Formula, Case, Method, Remark, Result
HCOOH* → CHOH* + O* step on the (111) facet of Rh precovered with 1.3 hfac per nm², "1.57 nm² cell, hfac: hexafluoroacetylacetonate", harmonic transition-state theory on RPBE//rev-vdW-DF2, "the barrier may be too high, as the path starts above the reactants' lowest state", "log10 of the forward rate constant in s⁻¹ (200 °C) -0.7; log10 of the forward rate constant in s⁻¹ (300 °C) 1.5; log10 of the forward rate constant in s⁻¹ (400 °C) 3.1; log10 of the backward rate constant in s⁻¹ (300 °C, per site at unit coverages) 7.1"
the reaction Ir(EtCp)(CO)2* → Ir(CO)2* + (EtCp)* on Ir(111) precovered with 7.4 O per nm², 1.61 nm² cell, harmonic transition-state theory on optB88-vdW//rev-vdW-DF2, "the same calculation in rev-vdW-DF2 missed its lab check on clean surfaces' barriers; may be too fast, as any rise to the separated fragments isn't counted", "log10 of the forward rate constant in s⁻¹ (200 °C) 9.7; log10 of the forward rate constant in s⁻¹ (300 °C) 10.4; log10 of the forward rate constant in s⁻¹ (400 °C) 10.9; log10 of the reaction probability per collision from the gas (300 °C, if the layer doesn't block it) 0.0"